First-principles data

| Crystal | Space group | System | Theory | Remark | Result |
|---|---|---|---|---|---|
| alpha-quartz SiO₂ | P3₂21 | Naᵢ-B_Si pair, charge +1, C1 symmetry, local vibrational mode: the 2nd highest of 4 | HSE06 at r2SCAN's lattice | its lab check passed, but had no case like this; may lie within the host's longitudinal optical band | harmonic frequency 1323 1/cm |
| clean Si(001)-2×1 | - | band of the antisymmetric N-H stretch of NH2 bonded to Si (one mode per cell) at the reacting site after the step NH3(g) → NH2* + H* (at the two atoms of one dimer (bare Si and bare Si)), 2.4 nm² cell | r2SCAN+rVV10 | the product may have lower forms | harmonic vibrational frequency 3615 1/cm; anharmonicity-corrected wavenumber (Morse model) 3456 1/cm; harmonic vibrational frequency upon H-to-D isotopic substitution 2667 1/cm |
| β-Si₃N₄(0001) with NH₂ and NH coverages of 6.0 and 6.0 nm⁻² | - | band of the umbrella of SiH3 bonded to N (mixed with the antisymmetric deformation of SiH3 bonded to N; one mode per cell) at the reacting site after the step N-H* + SiH3(NiPr2) → N-SiH3* + HNiPr2, supercell cross-section 1.5 nm² | r2SCAN+rVV10 | such values missed their lab check in r2SCAN+rVV10; the product may have lower forms | harmonic vibrational frequency 1001 1/cm |
| monoclinic HfO2 | P21/c | Ta on Hf's site next to interstitial H, charge 0, C1 symmetry, local vibrational mode: the 2nd highest of 3 | RPBE at r2SCAN's lattice | - | harmonic frequency 1245 1/cm |
| NH₂/H-terminated AlN(101̄0) (one NH₂ on each surface Al, one H on each surface N) | - | band of the symmetric C-H stretch of CH3 bonded to N (one mode per cell) at the reacting site after the step N-H* + Hf(NEtMe)4 → N-Hf(NEtMe)3* + HNEtMe, supercell cross-section 0.9 nm² | r2SCAN+rVV10 | noisy force constants; the product may have lower forms | harmonic vibrational frequency 2904 1/cm; anharmonicity-corrected wavenumber (Morse model) 2773 1/cm; harmonic vibrational frequency upon H-to-D isotopic substitution 2091 1/cm |